Li₃BP₂O₈ (P1̄) by r²SCAN => E_form -2.53 eV per atom